DFT results

| formula | symmetry | case | theory | result |
|---|---|---|---|---|
| Ti6NbAl5 | P2/m, #10 | under an applied pressure of 4 GPa | BLYP | DOS within ~0.4 eV of E_F 0.830 states/eV per atom |
| NbHfPt2Se8 | C2/m, #12 | - | HSEsol | DOS within ~0.4 eV of E_F 0.205 states/eV per atom |
| ordered Hf0.5Ti0.5TaO4 | P2/m, #10 | under an applied pressure of 7.5 GPa | r2SCAN | DOS within ~0.4 eV of E_F 0.297 states/eV per atom; spin polarization P close to the Fermi level 65.20 %; maximum local spin moment 0.867 Bohr magnetons |
| ordered VPtS3Te0.5Se0.5 | P1, #1 | non-spin-polarized | rVV10 | DOS within ~0.4 eV of E_F 0.579 states/eV per atom; total energy referenced to the ferromagnetically initialised calculation 102.0 meV per V atom |
| Pt3CoCu6Al2 | Cm | - | optPBE-vdW | DOS within ~0.4 eV of E_F 0.497 states/eV per atom; spin polarization P close to the Fermi level -40.75 %; maximum local spin moment 1.475 Bohr magnetons |
| Mg4Pd3Cu | Pmmm | - | HSE12s | DOS within ~0.4 eV of E_F 0.296 states/eV per atom |
| ZrAuSn | Pnma, #62 | - | revTPSS | DOS within ~0.4 eV of E_F 0.462 states/eV per atom |
| Rh4Ni3PtGe4 | P-43m | at 12 GPa | AM05 | DOS within ~0.4 eV of E_F 0.435 states/eV per atom |